First-principles data

| Compound | Symmetry | Method | Volume [Å³/atom] |
|---|---|---|---|
| GeSi4C4Sn | P3m1 | r²SCAN+rVV10 | 13.2 |
| SrAuSi3 | I4mm | PET-MAD-S 1.6 (machine-learned potential) | 19.4 |